gallium nitride, defect pair of a sulfur-on-nitrogen substitution and a manganese-on-gallium substitution, ground-state structure at each charge state q
functional: DFT-HSE06
remark: the pair may not be bound; not checked against measurements
relaxation volume (charge +2, Fermi level at the valence band top): 12.3 Å³
relaxation volume (charge +2, Fermi level at the conduction band bottom): 24.5 Å³
slope of the formation energy with tensile biaxial strain in the (001) plane (charge +2, Fermi level at the valence band top): -322 meV/%
slope of the formation energy with tensile strain under uniaxial stress along [100] (charge +2, Fermi level at the valence band top, minimum over orientations): -131 meV/%
slope of the formation energy with tensile strain under uniaxial stress along [100] (charge +2, Fermi level at the valence band top, maximum over orientations): -66 meV/%

ferroelectric orthorhombic hafnium oxide, defect pair of a magnesium-on-hafnium substitution and a fluorine-on-oxygen substitution, ground-state structure at each charge state q
functional: DFT-r2SCAN
remark: not checked against measurements
relaxation volume (charge -1, Fermi level at the valence band top): 0.8 Å³
relaxation volume (charge -1, Fermi level at the conduction band bottom): -1.0 Å³
slope of the formation energy with tensile biaxial strain in the (001) plane (charge -1, Fermi level at the valence band top): 19 meV/%
slope of the formation energy with tensile strain under uniaxial stress along [100] (charge -1, Fermi level at the valence band top): 19 meV/%

θ-alumina, cobalt in an interstitial position, at the lowest point of the migration energy curve
functional: DFT-PBEsol
remark: a rival form or path lies close; not checked against measurements
relaxation volume (charge 0): 11.9 Å³

rutile tin dioxide [P42/mnm], defect pair of a niobium-on-tin substitution and a gallium-on-tin substitution, ground-state structure at each charge state q
functional: HSEsol
remark: not checked against measurements
relaxation volume (charge 0): -6.5 Å³
slope of the formation energy with tensile biaxial strain in the (001) plane (charge 0): 74 meV/%
slope of the formation energy with tensile strain under uniaxial stress along [100] (charge 0): 15 meV/%